Formula	Symmetry	Case	Functional	Remark	ΔE_sub [eV]
Ga₈PAs₇	I4̄2m, #121	Sn_Ga center (next to 3 As and 1 P), substituted fraction x = 1/16	HSE	doubtful	1.91
Zr₃W₃Al₂C₄	P3m1, #156	Nb_Zr center (site 2 of 3), substituted fraction x = 1/12	HSE	doubtful: it includes the strain energy of another functional's geometry	0.35
SrAgO₂	P4/mmm, #123	Cu_Ag center, substituted fraction x = 1/8	HSE	doubtful: the cell isn't fully relaxed	-1.36
T′-lanthanum cuprate	-	P_O center (4-fold site), substituted fraction x = 1/20	GGA-PBEsol	-	6.28
Hf₄TaNb₃N₈	Pm, #6	Zr_Hf center (site 3 of 4), substituted fraction x = 1/8	PET-MAD-S 1.6 (machine-learned potential)	-	-0.10
CoPt₃	Pm3̄m, #221	Ni_Pt center, substituted fraction x = 1/24	PET-OMat-S (machine-learned potential)	-	-0.02
dreyerite (BVO)	-	Ti_V center, substituted fraction x = 1/6	r²SCAN	-	0.85
MoPt4Ni3	C2/m	Co substituting for Ni (next to 4 Mo and 8 Pt), 1 in 12	SevenNet-l3i5 (machine-learned potential)	-	0.39
BaLa₂PdO₅	P4/mbm, #127	Fe_Pd center, substituted fraction x = 1/4	GGA-PBEsol	-	-0.17
silver indium diselenide	R3̄m, #166	Cd_Ag center, substituted fraction x = 1/7	r²SCAN	-	-0.98
BaAg₃Sn	I4mm, #107	Cu_Ag center (5-fold site), substituted fraction x = 1/15	PET-OMat-S (machine-learned potential)	-	0.27
LaSc₅Al₄	P4/mmm, #123	Sr_La center, substituted fraction x = 1/4	PET-OMat-S (machine-learned potential)	-	0.82
Pd2B	Pnnm	Mo substituting for Pd, 1 in 16	r²SCAN	-	1.68
AlTiNbO₆	Cc, #9	Cd_Al center, substituted fraction x = 1/4	GGA-PBEsol	-	5.95
Cu₂ZnAlSe₄	I4̄2m, #121	Cd_Al center, substituted fraction x = 1/4	TM	doubtful: it includes the strain energy of another functional's geometry	1.57
Sb2Se2Te	R3m	I substituting for Te, 1 in 7	rVV10	-	-0.22
Y₂Ir₃AuSi₄	C222, #21	As_Si center (site 2 of 3), substituted fraction x = 1/12	SOGGA	doubtful: it includes the strain energy of another functional's geometry	0.82
LiCd2AlSe4	I-4	Sn substituting for Al, 1 in 5	GGA-PBEsol	-	2.02
gallium antimonide	-	P_Sb center, substituted fraction x = 1/16	LAK	doubtful: it includes the strain energy of another functional's geometry	-0.12
TiVMo₆	P4/mmm, #123	Nb_V center, substituted fraction x = 1/4	PET-MAD-S 1.6 (machine-learned potential)	-	0.24
G-phase Ti₆Ni₇Al₁₆	-	Si_Al center (12-fold site), substituted fraction x = 1/16	BEEF-vdW	-	-0.31
Nb₈Fe₂PdSb₄	C2, #5	Hf_Nb center, substituted fraction x = 1/16	r2SCAN+SOC	doubtful: it includes the strain energy of another functional's geometry	-0.40
monoclinic calcium acetylide-III	-	N_C center (5-fold site), substituted fraction x = 1/16	TM	doubtful: it includes the strain energy of another functional's geometry	-1.39
Sb₄O₅Cl₂	P2₁/c, #14	F_Cl center, substituted fraction x = 1/8	GGA-PBEsol	-	-1.50